Computed values

hybrid DFT (HSE06) predicts that a neutral Ir-on-Zr antisite in ZrTaIr2 [P4/mmm] (32-atom cell) has a density of states within about 0.4 eV of the Fermi level of 0.590 states/eV per atom.